With hybrid DFT (HSE06), we obtain for NaSr4YAlCm(BO3)6 [P1] a calculated band gap of 6.43 eV.
Calculations on Zr4PdTe8 [P-3m1] with DFT (r2SCAN) yield a calculated band gap of 0.00 eV.